Calculated properties

compound	case	theory	remark	result
Al-terminated Al3Ti(110) slab with Sb substituted at one Al site 5.4 Å below the surface	-	rev-vdW-DF2	-	height of the antimony atom over the uppermost atoms of the pristine surface -5.30 angstrom; off-site displacement of Sb 0.06 angstrom; d_min(Sb–Al) 2.79 angstrom; d_min(Sb–Ti) 2.85 angstrom; QTAIM charge of Sb -1.48 e; maximum host-atom displacement Δr_max 0.17 angstrom
Sb substituting for one Mo atom 4.0 Å beneath the stepped Mo(321) surface	-	rev-vdW-DF2	-	height of the antimony atom over the uppermost atoms of the pristine surface -4.00 angstrom; off-site displacement of Sb 0.02 angstrom; d_min(Sb–Mo) 2.78 angstrom; QTAIM charge of Sb -0.33 e; maximum host-atom displacement Δr_max 0.09 angstrom
one Sb atom filling a monovacancy 3.7 Å beneath the Cu(110) surface	-	rev-vdW-DF2	-	height of the antimony atom over the uppermost atoms of the pristine surface -3.65 angstrom; off-site displacement of Sb 0.09 angstrom; d_min(Sb–Cu) 2.61 angstrom; QTAIM charge of Sb 0.16 e; maximum host-atom displacement Δr_max 0.25 angstrom
one Sb atom filling a monovacancy 4.0 Å beneath the Rh(110) surface	-	rev-vdW-DF2	-	height of the antimony atom over the uppermost atoms of the pristine surface -3.88 angstrom; off-site displacement of Sb 0.08 angstrom; d_min(Sb–Rh) 2.71 angstrom; QTAIM charge of Sb 0.77 e; maximum host-atom displacement Δr_max 0.09 angstrom
substitutional Sb at a top-layer Al site of the Al/Co-terminated CoAl(110) surface	-	rev-vdW-DF2	-	height of the antimony atom over the uppermost atoms of the pristine surface 0.43 angstrom; off-site displacement of Sb 0.43 angstrom; d_min(Sb–Co) 2.53 angstrom; d_min(Sb–Al) 2.92 angstrom; QTAIM charge of Sb -0.02 e; maximum host-atom displacement Δr_max 0.06 angstrom
Si-terminated C54-TiSi2(111) slab with one Sb-for-Si substitution in its top atomic layer	indexed with a < b < c	rev-vdW-DF2	the clean surface is partly reconstructed	height of the antimony atom over the uppermost atoms of the pristine surface 0.56 angstrom; off-site displacement of Sb 0.68 angstrom; d_min(Sb–Ti) 2.79 angstrom; d_min(Sb–Si) 2.83 angstrom; QTAIM charge of Sb -0.38 e; maximum host-atom displacement Δr_max 0.17 angstrom
one antimony atom incorporated on the silicon sublattice of NiSi at 0.3 Å below the Ni/Si-terminated (111) face	cell edges b₀ < a₀ < c₀	rev-vdW-DF2	-	height of the antimony atom over the uppermost atoms of the pristine surface 0.29 angstrom; off-site displacement of Sb 0.59 angstrom; d_min(Sb–Ni) 2.50 angstrom; d_min(Sb–Si) 2.74 angstrom; QTAIM charge of Sb 0.20 e; maximum host-atom displacement Δr_max 0.14 angstrom